Calculated properties

ordered Si0.5Ge0.5 (010) (Imm2) (17.8 Å layer with hydrogen surface passivation) was studied in DFT-PBE, where its centre-to-centre vertical distance between the film's highest and lowest atoms other than hydrogen equals 15.84 angstrom and its d_min (non-H atoms only) equals 2.360 angstrom.